When a (100)-oriented ordered W0.5Mo0.5N surface (Imm2, #44) (4.3 Å film) is calculated with PET-OMAD-S (machine-learned potential), the γ_surf is 2.28 J/m².

We ran PBEsol on the (100) surface of GeSc2Se2Te2 (Imm2) (8.4 Å film) and found that its γ_surf is 0.32 J/m².

We ran PBE on a (010)-oriented ordered In0.25Al0.25Ga0.5P surface (Cm, #8) (4.0 Å film) and found that its γ_surf is 0.51 J/m².

We ran PBEsol on a (001)-oriented rock-salt zinc(II) oxide surface (14.9 Å film) and found that its γ_surf is 0.75 J/m².